Calculated properties

1. N-covered Nb(110) at a coverage of 19.6 N atoms/nm², starting from the clean surface, reaction NH3(g) → N(surface) + 3/2 H2(g), 0.92 nm² supercell: r²SCAN+rVV10 (remark: this method missed its lab check) mean energy of reaction for building up this coverage from zero -1.70 eV
2. I-covered W(110) at a coverage of 1.2 I atoms/nm², starting from the clean surface, reaction HI(g) → I(surface) + 1/2 H2(g), 0.85 nm² supercell: RPBE//r²SCAN+rVV10 (remark: r2SCAN+rVV10 missed its lab check) mean energy of reaction for building up this coverage from zero -1.93 eV
3. H-terminated Si(110) (one H per top Si atom) with 9.6 H per nm² replaced by I, reaction H(surface) + 1/2 I2(g) → I(surface) + 1/2 H2(g), 1.25 nm² supercell: RPBE//r²SCAN+rVV10 (remark: r2SCAN+rVV10 missed its lab check on metals; a rebuilt layer, which a real surface needn't reach) mean energy of reaction for building up this coverage from zero -0.07 eV
4. HCl-exposed β-Si$_3$N$_4$(10-10) with 4.5 NH$_2$/nm² and 4.5 NH/nm², after 1.5 HCl/nm² had adsorbed, reaction HCl(g) → HCl(surface, split or whole), 1.32 nm² supercell: rev-vdW-DF2//r²SCAN+rVV10 (remark: not checked against measurements) mean energy of reaction for building up this coverage from zero -1.36 eV, mean energy of reaction for raising the coverage from 0.8 per nm² to this value -1.26 eV
5. S-covered Ru(10-10) at a coverage of 2.2 S atoms/nm², starting from the clean surface, reaction S(g) → S(surface), 0.92 nm² supercell: r²SCAN+rVV10 (remark: this method missed its lab check; r2SCAN+rVV10's magnetism here may be an artefact) mean energy of reaction for building up this coverage from zero -6.17 eV
6. O-covered Ag(100) at a coverage of 9.0 O atoms/nm², starting from the clean surface, reaction 1/2 O2(g) → O(surface), 1.33 nm² supercell: RPBE//r²SCAN+rVV10 (remark: r2SCAN+rVV10 missed its lab check; a rebuilt layer, which a real surface needn't reach) mean energy of reaction for building up this coverage from zero -0.18 eV, mean energy of reaction for raising the coverage from 6.0 per nm² to this value -0.23 eV
7. TiSi$_2$(C54)(001), rearranged from the bare surface, at 3.8 adsorbed I per nm², reaction I(g) → I(surface), 1.57 nm² supercell: rev-vdW-DF2//r²SCAN+rVV10 (remark: not checked against measurements; a rebuilt layer, which a real surface needn't reach; r2SCAN+rVV10's magnetism here may be an artefact) mean energy of reaction for building up this coverage from zero -3.10 eV
8. Br-covered Mo(211) at a coverage of 8.3 Br atoms/nm², starting from the clean surface, reaction 1/2 Br2(g) → Br(surface), 0.97 nm² supercell: rev-vdW-DF2//r²SCAN+rVV10 (remark: r2SCAN+rVV10 missed its lab check; r2SCAN+rVV10's magnetism here may be an artefact) mean energy of reaction for building up this coverage from zero -2.65 eV, mean energy of reaction for raising the coverage from 6.2 per nm² to this value -2.20 eV
9. F-covered Rh(100) at a coverage of 7.0 F atoms/nm², starting from the clean surface, reaction 1/2 F2(g) → F(surface), 1.15 nm² supercell: rev-vdW-DF2//r²SCAN+rVV10 (remark: r2SCAN+rVV10 missed its lab check) mean energy of reaction for building up this coverage from zero -2.80 eV, mean energy of reaction for raising the coverage from 3.5 per nm² to this value -2.77 eV
10. MoS$_2$ nanosheet one layer thick, carrying 5.7 H adatoms per square nanometre, reaction 1/2 H2(g) → H(surface), 1.40 nm² supercell: rev-vdW-DF2//r²SCAN+rVV10 (remark: not checked against measurements; a rebuilt layer, which a real surface needn't reach; its electronic state is in doubt) mean energy of reaction for building up this coverage from zero 1.06 eV, mean energy of reaction for raising the coverage from 2.9 per nm² to this value 1.03 eV
11. I/Ge(100), coverage 12.5 I nm⁻², adsorbed on the clean p(2×2) buckled-dimer reconstruction, reaction I(g) → I(surface), 1.28 nm² supercell: r²SCAN+rVV10 (remark: this method missed its lab check on metals; a lower structure may exist; a rebuilt layer, which a real surface needn't reach) mean energy of reaction for building up this coverage from zero -2.04 eV
12. 4.6 S-for-O substitutions per nm² on initially bare bixbyite Y$_2$O$_3$(111), reaction O(surface) + H2S(g) → S(surface) + H2O(g), 1.94 nm² supercell: HSE06//r²SCAN+rVV10 (remark: not checked against measurements; a rebuilt layer, which a real surface needn't reach) mean energy of reaction for building up this coverage from zero -0.04 eV, mean energy of reaction for raising the coverage from 3.1 per nm² to this value 0.19 eV
13. F-substituted AlN(0001) (4.0 N per nm² → 3 F each, F/Al_top = 3/4), reaction N(surface) + 3/2 F2(g) → 3 F(surface) + 1/2 N2(g), 1.00 nm² supercell: RPBE//r²SCAN+rVV10 (remark: not checked against measurements; a rebuilt layer, which a real surface needn't reach; the polar slab has an unscreened field) mean energy of reaction for building up this coverage from zero -10.65 eV
14. F-adsorbed ZrN(100) (θ = 2.4 F/nm², initially adsorbate-free surface), reaction F(g) → F(surface), 0.84 nm² supercell: rev-vdW-DF2//r²SCAN+rVV10 (remark: not checked against measurements) mean energy of reaction for building up this coverage from zero -6.07 eV
15. initially bare rutile GeO2(110), after adsorbing 1.9 HBr per nm², reaction HBr(g) → HBr(surface, split or whole), 1.07 nm² cell: RPBE//r²SCAN+rVV10 (remark: not checked against measurements; sensitive to the slab's thickness) mean energy of reaction for building up this coverage from zero -0.96 eV, mean energy of reaction for raising the coverage from 0.9 per nm² to this value -0.94 eV
16. O-covered Ir(100) at a coverage of 0.9 O atoms/nm², starting from the clean surface, reaction O(g) → O(surface), 1.18 nm² supercell: RPBE//r²SCAN+rVV10 (remark: r2SCAN+rVV10 missed its lab check) mean energy of reaction for building up this coverage from zero -4.53 eV
17. Br-adsorbed InP(110) (θ = 4.1 Br/nm², initially adsorbate-free surface), reaction 1/2 Br2(g) → Br(surface), 1.47 nm² supercell: rev-vdW-DF2//r²SCAN+rVV10 (remark: r2SCAN+rVV10 missed its lab check on metals; a rebuilt layer, which a real surface needn't reach) mean energy of reaction for building up this coverage from zero -1.64 eV, mean energy of reaction for raising the coverage from 2.7 per nm² to this value -1.61 eV
18. initially bare GaAs(110), after adsorbing 13.3 H per nm², reaction 1/2 H2(g) → H(surface), 1.35 nm² cell: RPBE//r²SCAN+rVV10 (remark: r2SCAN+rVV10 missed its lab check on metals; a rebuilt layer, which a real surface needn't reach) mean energy of reaction for building up this coverage from zero 0.14 eV, mean energy of reaction for raising the coverage from 11.8 per nm² to this value 0.35 eV
19. otherwise bare NiSi(010) slab (Pnma, with b the smallest lattice parameter) carrying 21.3 O adatoms per nm², reaction O(g) → O(surface), 1.13 nm² supercell: rev-vdW-DF2//r²SCAN+rVV10 (remark: not checked against measurements; a rebuilt layer, which a real surface needn't reach; the starting surface has a lower form) mean energy of reaction for building up this coverage from zero -6.91 eV
20. tetragonal SrTiO$_3$(001) (SrO termination), clean at the outset, after O→Cl exchange of 7.4 O per nm² with 2 Cl per O removed, reaction O(surface) + Cl2(g) → 2 Cl(surface) + 1/2 O2(g), 1.21 nm² supercell: r²SCAN+rVV10 (remark: not checked against measurements; a rebuilt layer, which a real surface needn't reach) mean energy of reaction for building up this coverage from zero -1.51 eV
21. initially bare NbN(100), after replacing 1.3 N per nm² by 3 Cl each, reaction N(surface) + 3 HCl(g) → 3 Cl(surface) + NH3(g), 0.78 nm² cell: r²SCAN+rVV10 (remark: not checked against measurements) mean energy of reaction for building up this coverage from zero -4.02 eV
22. initially clean α-MoO$_3$(010) surface after adsorption of 7.0 HBr molecules per nm², reaction HBr(g) → HBr(surface, split or whole), 1.29 nm² supercell: HSE06//r²SCAN+rVV10 (remark: not checked against measurements; a rebuilt layer, which a real surface needn't reach; the slab may be too thin) mean energy of reaction for building up this coverage from zero -0.29 eV, mean energy of reaction for raising the coverage from 5.4 per nm² to this value -0.37 eV
23. initially bare Al(100), after adsorbing 12.6 I per nm², reaction 1/2 I2(g) → I(surface), 1.27 nm² cell: rev-vdW-DF2//r²SCAN+rVV10 (remark: r2SCAN+rVV10 missed its lab check; a lower structure may exist; a rebuilt layer, which a real surface needn't reach) mean energy of reaction for building up this coverage from zero -1.20 eV, mean energy of reaction for raising the coverage from 9.4 per nm² to this value -0.74 eV
24. initially bare diamond(100), with symmetric dimers (2×1), after adsorbing 2.0 Cl per nm², reaction Cl(g) → Cl(surface), 1.01 nm² cell: RPBE//r²SCAN+rVV10 (remark: r2SCAN+rVV10 missed its lab check on metals; r2SCAN+rVV10's magnetism here may be an artefact) mean energy of reaction for building up this coverage from zero -2.98 eV
25. HBr-adsorbed α-quartz SiO$_2$(0001) (7.0 molecules/nm², initially bare with Si–O–Si termination), reaction HBr(g) → HBr(surface, split or whole), 1.44 nm² supercell: r²SCAN+rVV10 (remark: not checked against measurements; a rebuilt layer, which a real surface needn't reach) mean energy of reaction for building up this coverage from zero -0.58 eV, mean energy of reaction for raising the coverage from 4.9 per nm² to this value -0.21 eV
26. initially bare rutile SnO2(110), after adsorbing 4.7 HF per nm², reaction HF(g) → HF(surface, split or whole), 1.29 nm² cell: rev-vdW-DF2//r²SCAN+rVV10 (remark: not checked against measurements; sensitive to the slab's thickness) mean energy of reaction for building up this coverage from zero -1.78 eV, mean energy of reaction for raising the coverage from 3.1 per nm² to this value -1.63 eV
27. initially bare 4H-SiC(11-20) slab + 0.9 S nm⁻², reaction 1/2 S2(g) → S(surface), 1.07 nm² supercell: r²SCAN+rVV10 (remark: this method missed its lab check on metals) mean energy of reaction for building up this coverage from zero -2.10 eV
28. initially bare α-Al2O3(1-102), after replacing 4.1 O per nm² by S, reaction O(surface) + H2S(g) → S(surface) + H2O(g), 1.22 nm² supercell: rev-vdW-DF2//r²SCAN+rVV10 (remark: not checked against measurements) mean energy of reaction for building up this coverage from zero 0.66 eV, mean energy of reaction for raising the coverage from 1.6 per nm² to this value 0.69 eV
29. TaN(100) slab (cubic polymorph), initially bare, with F surface coverage of 10.4 atoms per square nanometre, reaction 1/2 F2(g) → F(surface), 0.77 nm² supercell: RPBE//r²SCAN+rVV10 (remark: not checked against measurements; r2SCAN+rVV10's magnetism here may be an artefact; the starting surface has a lower form) mean energy of reaction for building up this coverage from zero -4.10 eV, mean energy of reaction for raising the coverage from 7.8 per nm² to this value -3.93 eV
30. fluorinated wurtzite-phase ZnO(10-10) in a rearranged configuration carrying F, with O atoms replaced at an areal density of 4.5 nm⁻², each by 2 F, reaction O(surface) + 2 HF(g) → 2 F(surface) + H2O(g), 1.34 nm² supercell: RPBE//r²SCAN+rVV10 (remark: not checked against measurements; a rebuilt layer, which a real surface needn't reach) mean energy of reaction for building up this coverage from zero -0.26 eV, mean energy of reaction for raising the coverage from 3.0 per nm² to this value -0.24 eV
31. O-covered Au(111) at a coverage of 6.9 O atoms/nm², starting from the clean surface, reaction O(g) → O(surface), 0.87 nm² supercell: rev-vdW-DF2//r²SCAN+rVV10 (remark: r2SCAN+rVV10 missed its lab check; a rebuilt layer, which a real surface needn't reach) mean energy of reaction for building up this coverage from zero -3.25 eV
32. initially bare GaN(10-10), after replacing 1.0 N per nm² by 3 Br each, reaction N(surface) + 3/2 Br2(g) → 3 Br(surface) + 1/2 N2(g), 0.99 nm² cell: rev-vdW-DF2//r²SCAN+rVV10 (remark: not checked against measurements) mean energy of reaction for building up this coverage from zero -4.75 eV